Computed values

At the rVV10 level, C18H10Cl2Sb2O4 (P21/c) shows a calculated band gap of 0.00 eV. At the LDA level, Cd2TeSO8 (P-4m2) shows a calculated band gap of 1.90 eV. At the PBEsol+DMFT level, HfPdSb (P-62m) (under biaxial strain of -0.5% in the (0001) plane) shows a calculated band gap of 0.00 eV. At the HSE06 level, NbMo8 (I4/mmm) (under biaxial strain of -0.5% in the (001) plane) shows a calculated band gap of 0.00 eV. According to DD-r2SCANH, Cs5CuO2Te (P4/mmm) has a calculated band gap of 2.87 eV. According to DD-RSH-CAM, SiH3BrClF (Pnma) has a calculated band gap of 6.12 eV. According to HSE06, Ca3MgMo4O16 (C2) (strained +3% in shear between [001] and [010]) has a calculated band gap of 4.24 eV. At the optB86b-vdW level, Sc2ZrPd (P4/mmm) (+1% biaxial strain in (001), no Poisson relaxation) shows a calculated band gap of 0.00 eV. At the HSEsol level, Zr2PdAu3Al2 (P3m1) shows a calculated band gap of 0.00 eV. According to HSE06+D3, TiSnPtS6 (R3) (under biaxial strain of +1% in the (0001) plane) has a calculated band gap of 1.43 eV. At the GLLB-SC level, β-gallium(III) selenide (Cc) (uniaxial strain ε = +0.5% along [010]) shows a calculated band gap of 2.26 eV. As measured, unstrained Ga2Se3 (β, Cc) has a band gap of 2.04 eV (77 K, indirect, electroabsorption). According to B1WC, C20H18 (C2) (under biaxial strain of +1.2% in the (001) plane) has a calculated band gap of 4.02 eV.